Crystal & Space group & Method & Remark & Highest zone-center phonon frequency [cm-1] \\
\hline
tetragonal Zr$_2$Sn intermetallic & I4/mmm, No. 139 & HISS & without LO-TO splitting & 225 \\